First-principles data

amorphous InGaZnO4 of low density (4.75 g/cm³), Zn atom (bonded to 4 O; 2.66 Å from the defect) at interstitial H (charge -1; as H on metal; nearest metals Zn at 1.6 Å, In at 2.5 Å, Zn at 2.7 Å, Zn at 3.0 Å and In at 3.1 Å) by HSE06 on r2SCAN geometries (remark: such values missed their lab check; a learned potential made the glass; usually not the lowest form at this charge; includes a lasting rearrangement of the glass) -> nuclear quadrupole coupling constant C_Q of ⁶⁷Zn -20.1 MHz